| crystal | symmetry | theory | remark | result |
|---|---|---|---|---|
| LiZnBO3 | P-1 | GW (G₀W₀@r2SCAN) | - | calculated band-gap energy 6.72 eV |
| orthorhombic intermetallic Y<sub>2</sub>In | Pnma | r²SCAN | - | Y 4d PDOS at E<sub>F</sub> (states/eV/Y atom) 0.88; In 5s PDOS at E<sub>F</sub> (states/eV/In atom) 0.015; In 5p PDOS at E<sub>F</sub> (states/eV/In atom) 0.28 |
| AuSn | Fm-3m | r²SCAN | - | Au 5d orbital occupancy per atom 9.6; DOS-weighted average of E − E<sub>F</sub> over occupied Au 5d states -4.90 eV; Sn 5s orbital occupancy per atom 1.7; DOS-weighted average of E − E<sub>F</sub> over occupied Sn 5s states -6.98 eV; Sn 5p orbital occupancy per atom 2.5; DOS-weighted average of E − E<sub>F</sub> over occupied Sn 5p states -3.44 eV |
| orthorhombic manganese indium fluoride (MnInF<sub>5</sub>) | Immm | r2SCAN+U | - | crystallographic density D<sub>x</sub> 4.05 g/cc |
| Mg2Au6Ga | P42/mnm | r²SCAN | metallic, and in good metals electrons carry most of the heat | B/G 5.65; longitudinal sound velocity v<sub>L</sub> 3.24 km/s; transverse sound velocity 1.23 km/s; average sound velocity 1.39 km/s; θ<sub>D</sub> 161 K; minimum lattice thermal conductivity κ<sub>min</sub> 0.48 W m-1 K-1 |
| C17H17BrO5 | P21 | r2SCAN+rVV10 shifted to the HSE06 gap | - | n(0) 1.73; ε<sub>∞</sub> 3.00; refractive index at a wavelength of 589 nm 1.77; Δn (long-wavelength limit) 0.255; Δn at 589 nm 0.288; Abbe number (ν<sub>d</sub>) 27 |
| tetragonal Cl1 O4 Rb2 | P4<sub>2</sub>/mnm | r2SCAN+rVV10 | - | magnetization 0.22 T; spin polarization of the density of states at the Fermi level -100 % |
| Mg6Al7 | R-3m | r²SCAN | - | unscreened intraband plasma energy 6.59 eV; minimum unscreened ħω_p over polarizations 5.43 eV; energy of the lowest-lying plasmon 13.67 eV; quasi-static Q<sub>LSPR</sub> (−ε<sub>1</sub>/ε<sub>2</sub>) at 633 nm 1.7; solar absorptance of an opaque sample 14 %; luminous transmittance T<sub>lum</sub> for a 10 nm thin film 14 % |
| hexagonal scandium copper phosphide (Sc<sub>6</sub>CuP<sub>2</sub>) | P-62m | r²SCAN | - | intensity reflection coefficient at 450 nm 33 %; intensity reflection coefficient at 550 nm 41 %; intensity reflection coefficient at 633 nm 48 %; intensity reflection coefficient at 650 nm 50 % |
| hexagonal intermetallic Ti<sub>3</sub>Fe<sub>2</sub>Al<sub>3</sub> | P-62m | r²SCAN | metallic, and in good metals electrons carry most of the heat | B/G 1.51; longitudinal sound velocity v<sub>L</sub> 6.76 km/s; transverse sound velocity 4.00 km/s; average sound velocity 4.44 km/s; θ<sub>D</sub> 535 K; minimum lattice thermal conductivity κ<sub>min</sub> 1.4 W m-1 K-1 |
| tetragonal intermetallic La<sub>3</sub>YBi<sub>2</sub> | P-4m2 | r2SCAN+rVV10 | - | V<sub>zz</sub>(Y) -4.89 ×10²¹ V/m²; η<sub>Q</sub>(Y) 0.00; V<sub>zz</sub>(Bi) -8.16 ×10²¹ V/m²; η<sub>Q</sub>(Bi) 0.07; Bi quadrupolar coupling constant C<sub>Q</sub> (absolute value) 83.3 MHz; highest ν<sub>NQR</sub>(Bi) 13.9 MHz |
| orthorhombic intermetallic TiNi<sub>2</sub>Cu<sub>2</sub> | Immm | r²SCAN | - | Drude plasma energy ħΩ_p 4.21 eV; Fermi velocity v<sub>F</sub> (rms) 3.69 ×10⁵ m/s; ρλ 11.5 ×10⁻¹⁶ Ω m²; lowest plasma frequency ω<sub>p</sub> 3.68 eV; maximum Drude plasma frequency 4.58 eV; ρ<sub>0λ</sub> along the best axis 11.0 ×10⁻¹⁶ Ω m² |
| triclinic C<sub>16</sub>H<sub>13</sub>ClINO | P-1 | r2SCAN+rVV10 | - | N quadrupolar coupling constant C<sub>Q</sub> (absolute value) 4.84 MHz; highest ν<sub>NQR</sub>(N) 3.74 MHz; V<sub>zz</sub>(I) 113 ×10²¹ V/m²; η<sub>Q</sub>(I) 0.12; I quadrupolar coupling constant C<sub>Q</sub> (absolute value) 1885 MHz; highest ν<sub>NQR</sub>(I) 564 MHz |
| struvite-type RbMgAsO<sub>4</sub>·6H<sub>2</sub>O | - | r2SCAN+rVV10 | - | volume 9.6 Å³ per atom |
| Pb4Zr2Ta2O13 | P1 | r²SCAN | - | calculated direct band gap with SOC 2.50 eV |
| triclinic C<sub>12</sub>H<sub>10</sub>O<sub>16</sub>Tb<sub>2</sub> | P-1 | r2SCAN+rVV10 | - | minimum H–O interatomic distance 0.97 Å; minimum H–C interatomic distance 1.09 Å; minimum C–O interatomic distance 1.24 Å; shortest C–C distance 1.39 Å; minimum Tb–O interatomic distance 2.30 Å |
| tetragonal intermetallic CaSc<sub>4</sub>Rh<sub>5</sub> | P4/mmm | r²SCAN | - | Drude plasma energy ħΩ_p 4.52 eV; Fermi velocity v<sub>F</sub> (rms) 7.13 ×10⁵ m/s; ρλ 18.6 ×10⁻¹⁶ Ω m²; lowest plasma frequency ω<sub>p</sub> 4.41 eV; maximum Drude plasma frequency 4.74 eV; ρ<sub>0λ</sub> along the best axis 17.4 ×10⁻¹⁶ Ω m² |
| La2Ni4GaAs3 | P-4m2 | r²SCAN | - | shear modulus 58.7 GPa; Young modulus 152 GPa; Poisson ratio 0.29; crystallographic density D<sub>x</sub> 7.92 g/cc; bulk modulus 123 GPa; universal elastic anisotropy (A<sub>U</sub>) 0.27 |
| La2Pd3ZnSi4 | P-4m2 | r²SCAN | - | unscreened intraband plasma energy 4.64 eV; minimum unscreened ħω_p over polarizations 2.90 eV; energy of the lowest-lying plasmon 14.92 eV; solar absorptance of an opaque sample 44 %; luminous transmittance T<sub>lum</sub> for a 10 nm thin film 30 %; width of the energy range where the principal components of Re ε differ in sign 0.00 eV |
| tetragonal intermetallic MoMnAl<sub>2</sub> | P4mm | r²SCAN | - | net spin moment 0.00 μB/atom |
| triclinic C<sub>6</sub>H<sub>12</sub>CaO<sub>12</sub>S<sub>2</sub> | P-1 | r2SCAN+rVV10 | - | E above hull 119 meV per atom; E<sub>coh</sub> 4.57 eV atom⁻¹; crystallographic density D<sub>x</sub> 1.86 g/cc |
| Rb6Si2O7 | P21/c | r²SCAN | - | average Rb Bader charge 0.84 e; average Si Bader charge 3.28 e; average O Bader charge -1.66 e |
| tetragonal intermetallic TaV<sub>4</sub>Fe<sub>5</sub> | P4/mmm | r²SCAN | - | Ta 5d PDOS at E<sub>F</sub> (states/eV/Ta atom) 0.71; V 3d PDOS at E<sub>F</sub> (states/eV/V atom) 0.76; Fe 3d PDOS at E<sub>F</sub> (states/eV/Fe atom) 0.56 |
| RaAc2ZnS5 | I4/mcm | r2SCAN+rVV10 | - | minimum Zn–S interatomic distance 2.30 Å; minimum Ac–S interatomic distance 2.92 Å; minimum Ra–S interatomic distance 3.45 Å |